Cr4In [I4/m] / AM05 (remark: not the ground state; doubtful) / theoretical band-gap energy: 0.00 eV
Mg4Ru2CuAg [P4/mmm, tetragonal], superlattice period 3 + 3 / DFT (PBEsol) / theoretical band-gap energy: 0.00 eV
Ti3Ge [Cmcm] / DFT (PBEsol) / theoretical band-gap energy: 0.00 eV
PbAt2, 2D form, bilayer, one layer rotated by 180°, At over deeper-lying At / HSE06 hybrid DFT / theoretical band-gap energy: 2.49 eV